compound, case, functional, remark, result
"wz-AlN:Mg,Sn with 16.7% Mg and 16.7% Sn as percentages of all cation sites", "zero stress, single Al32Mg8Sn8N48 SQS, lowest-energy unconstrained switching path found, 48 f.u. reversed", r²SCAN+rVV10, -, transition-state volume per cation 23.18 Å³; axial ratio c/a of the saddle-point configuration 1.604; computed E_gap (at the transition state) 1.86 eV
SiMe3Cl adsorbed on α-cristobalite SiO2(101) with 4.9 OCH3 per nm², "non-dissociative adsorption, θ = 0.61 nm⁻²", RPBE-D3//r²SCAN+rVV10, "not checked against measurements; distant slab atoms move, so it may depend on the cell's size", "adsorption energy, defined as E(adsorbate/surface) − E(surface) − E(free adsorbate) -0.41 eV"
"Y/P-codoped Hf0.5Zr0.5O2 in the antipolar Pbca phase, 3.12 cation% Y and 3.12 cation% P", "fully relaxed, single Hf15Zr15YPO64 SQS", DFT-LDA, not checked against measurements, "minimum pseudocubic lattice parameter 4.973 Å; pseudocubic lattice parameter bpc, with apc ≤ bpc ≤ cpc 5.040 Å; longest pseudocubic lattice constant 5.211 Å"
amorphous Ga-Zn-O with Ga:Zn = 1:5, "Zn atom (bonded to 4 O; 2.57 Å from the defect) at an O vacancy (charge +2; the missing O was bonded to 1 Ga and 3 Zn; nearest metals Ga at 2.0 Å, Zn at 2.1 Å, Zn at 2.6 Å, Zn at 2.7 Å and Ga at 3.2 Å)", r2SCAN meta-GGA, such values missed their lab check; a learned potential made the glass, ⁶⁷Zn NMR quadrupolar coupling parameter C_Q 27.7 MHz; EFG asymmetry parameter η 0.70
gas-phase dissociative ionization e⁻ + Ti(CH2Ph)Cl3 → TiCl3⁺ + CH2Ph + 2 e⁻, -, ωB97M-V//ωB97X-D3(BJ), not checked against measurements, thermodynamic threshold energy at 0 K 10.88 eV
"bare NiSi(010), in the setting Pnma, whose b is the shortest axis", "O atom (bonded to C; O-C 1.19 Å; one of 2 alike) of intact adsorbed dicobalt hexacarbonyl tert-butylacetylene, coverage 0.44 per nm²", r²SCAN ΔSCF on r²SCAN+rVV10 geometries, "not checked against measurements; the thin slab distorts; the surface is metastable, as it has a lower form; partly dissociated, with a bond stretched by over 18%; a bond of the surface opens", "ΔEB(O 1s) + Φ(adsorbate-free surface), relative to gaseous Co2(CO)6(HC≡CtBu), O bonded to C -4.04 eV; initial-state part of the O 1s shift (relative to O bonded to C in gaseous CCTBA, after adding the adsorbate-free surface's work function) -1.33 eV; final-state (screening) part of the O 1s shift (relative to O bonded to C in gaseous CCTBA, after adding the adsorbate-free surface's work function) -2.71 eV"
H diffusion toward the bulk at the Al-terminated Al3Ti(110) surface, "7 H per cell (10.0 nm⁻²), the most weakly adsorbed one diffusing from its most stable surface site to the most stable site within 2.15 Å depth while the others stay on the surface, no tunneling", RPBE + harmonic transition-state theory on rescaled rev-vdW-DF2 geometries and vibrations, not checked against measurements, log₁₀ rate constant (s⁻¹) at 200 °C 7.9; log₁₀ rate constant (s⁻¹) at 300 °C 8.8; log₁₀ rate constant (s⁻¹) at 400 °C 9.4
"wz-AlN:Zn,Si with 16.7% Zn and 16.7% Si as percentages of all cation sites", "(0001) film, -1% epitaxial strain, one Al32Zn8Si8N48 SQS supercell", r²SCAN+rVV10, -, "mean Si charge state from Bader partitioning, positive for electron loss 3.15 e"